Within r2SCAN, Gd₃Ga₅O₁₂ garnet is found to have a ρ of 7.10 g cm⁻³, an energy relative to competing phases of -44 meV per atom and a cohesive energy of 5.79 eV/atom. In the lab, Gd3Ga5O12 (Ia-3d) shows a density of 7.09 g/cm³.
PbCl2-type SnCl₂ was studied in HSE06, where its computed minimum direct energy gap equals 4.22 eV. In experiments on it, the band gap is 3.9 eV.
Within r2SCAN, RhZn (Pm-3m) is found to have a total magnetic moment per atom of 0.0 μ_B/atom.
SrSn₂P₂ (P6₃/mmc) was studied in HSE06, where its computed band-gap energy equals 1.0 eV.